Calculated properties

| compound | symmetry | theory | result |
|---|---|---|---|
| C₃₀H₂₄MnN₄O₈ | P-1 | r2SCAN+rVV10 | electron effective mass 5.70 electron masses |
| Ca₂ZrTiSi₂O₁₀ | P-1 | DFT (r2SCAN) | field gradient Vzz (Si) -1.31 ×10²¹ V/m²; field gradient's asymmetry (Si) 0.87 |
| Y5Pd2Au | I4/mcm | DFT (r2SCAN) | mean Bader charge (Y) 1.43 e; mean Bader charge (Pd) -2.16 e; mean Bader charge (Au) -2.70 e |
| MoCrRh₄ | Amm2 | r2SCAN+SOC | magnetic anisotropy constant 0.34 MJ/m³; magnetic anisotropy energy 0.17 meV per magnetic atom |
| Na₂ZnSn₂S₆ | Fdd2 | r2SCAN+rVV10 | band centre from the valence band top (filled shells, S 3p) -1.69 eV |
| ScSe | Cmcm | r2SCAN+rVV10 | mean Bader basin volume (Sc) 12.3 Å³; mean Bader basin volume (Se) 32.5 Å³ |
| Nb₂WCr | P4/mmm | DFT (r2SCAN) | mean interband ε2 from 800 to 2500 nm 40 |
| RbBiP₂S₆ | P2₁ | r2SCAN+rVV10 | distance to the next valence band 0.00 eV |